Formula  Symmetry  Method  σSH (HSE06) [ħ/e S/cm]  HSE06 spin Hall conductivity with spin polarization parallel to the spin current [ħ/e S/cm]
LaRh2Ge2 (lanthanum rhodium germanide)  I4/mmm  HSE06, intrinsic part, bands filled at 300 K  23  19
Ge1 In4 Sb2 Te1  I-42m  HSE06, intrinsic part, bands filled at 300 K  -4  0
ScSe3 (scandium selenide)  Cmcm  HSE06, intrinsic part, bands filled at 300 K  46  63
KPdP (potassium palladium phosphide)  P21/c  HSE06, intrinsic part, bands filled at 300 K  -7  48
YAlGe (yttrium aluminum germanide)  Cmcm  HSE06, intrinsic part, bands filled at 300 K  -129  91
B1 C1 Ta2  Cmcm  HSE06, intrinsic part, bands filled at 300 K  -607  487
Hf4C3  C2/c  HSE06, intrinsic part, bands filled at 300 K  -236  116
ScPtBi  F-43m  HSE06, intrinsic part, bands filled at 300 K  17  0
As1 Hf3 N1  Cmcm  HSE06, intrinsic part, bands filled at 300 K  -646  129
Ag7Al3 intermetallic  Amm2  HSE06, intrinsic part, bands filled at 300 K  -98  173